PBE gives Ba2GdBiO6 [C2/m] a volume of 16.6 Å³ per atom.
r2SCAN gives tetragonal Gd2SnGe2 [P4/mbm] a net magnetic moment of 0.00 μB per atom.
r2SCAN gives orthorhombic La2IrAu [Pmc21] a density of 10.66 g/cm³, an energy above competing phases of 5 meV/atom, a cohesive energy of 5.49 eV/atom and a states at Fermi level of 0.72 per eV per atom.
r2SCAN gives monoclinic SbCl2F3 [Cm] a formation energy of -1.78 eV per atom.
r2SCAN+rVV10 predicts that AgTaCl7 [P-1] has an energy above competing phases of 31 meV/atom.
r2SCAN+rVV10 predicts that monoclinic CaP2O4F4 [C2/c] has a net magnetic moment of 0.00 μB per atom.
r2SCAN+U gives MgFeO3 [R3] a formation energy of -1.99 eV per atom.
PBEsol predicts that hexagonal SrRh2Cu3 [P6/mmm] has a volume of 15.9 Å³ per atom.
r2SCAN+rVV10 gives monoclinic Na5Bi4Se9 [C2/m] a formation energy of -0.84 eV per atom.
r2SCAN gives Sr2PdWO6 [Fm-3m] a volume of 13.3 Å³ per atom.
r2SCAN+rVV10 predicts that trigonal CoS [P-3m1] has a largest atomic moment of 1.42 μB, a magnetisation of 0.00 T, a size of the spin polarisation at Fermi level of 0.0 % and a lead of parallel spins over the best other order of -46.7 meV per magnetic atom.
r2SCAN+rVV10 predicts that Cd(OH)Cl [P63mc] has a net magnetic moment of 0.00 μB per atom.